First-principles data

Calculations on Zn4TeS3 (R3m) (temperature: 300, grain: 20, mass of: Zn, mass: 112.4) with Boltzmann equation in r2SCAN+rVV10, with Zn's mass set to 112.4 yield a mean lattice thermal conductivity at 300 K by the Boltzmann equation in r2SCAN, with one element's mass changed of 11.08 W/(m K), a lattice thermal conductivity in its best direction at 300 K by the Boltzmann equation in r2SCAN, with one element's mass changed of 11.85 W/(m K), a lattice thermal conductivity in its worst direction at 300 K by the Boltzmann equation in r2SCAN, with one element's mass changed of 9.54 W/(m K), a ratio of the best direction's lattice thermal conductivity to the worst's at 300 K by the Boltzmann equation in r2SCAN, with one element's mass changed of 1.24, a mean lattice thermal conductivity with one isotope of each element at 300 K by the Boltzmann equation in r2SCAN, with one element's mass changed of 11.73 W/(m K) and a mean width of the phonons, as a share of their frequency, at 300 K by the Boltzmann equation in r2SCAN, with one element's mass changed of 1.00 %.